Formula	Space group	System	Method	Remark	Result
BiSeO3Cl	P212121	Sb substituting for Se, 1 in 4	r2SCAN	-	substitution energy E_sub -0.07 eV
Sc3BiSeS5	P2_1/m, monoclinic	-	HSE06	-	calculated electronic band gap 2.34 eV
ordered In0.25Al0.75Sb(010)	Cm, monoclinic	thickness t = 4.4 Å	PBEsol	-	calculated electronic band gap 1.30 eV
Li2TlAsS4	I-42m, tetragonal	-	PET-MAD-S 1.6 (machine-learned potential)	-	formation energy from the elements -0.79 eV per atom
Au3InGaSb	P2_1/m, monoclinic	-	PBEsol	-	mean atomic volume 20.1 Å³/atom
RhPt2Al3	P4/mmm, tetragonal	-	HSE06	doubtful: it includes the strain energy of another functional's geometry	formation energy from the elements -1.17 eV per atom
TiTaAlN	P-6m2, hexagonal	neutral nitrogen monovacancy, calculated in a cell of 32 atoms	r2SCAN	-	DOS near EF (about ±0.4 eV) 0.418 states/eV per atom
Y3NiSn5	P31m, trigonal	neutral tin monovacancy (10-fold site), calculated in a cell of 27 atoms	r2SCAN	-	DOS near EF (about ±0.4 eV) 0.550 states/eV per atom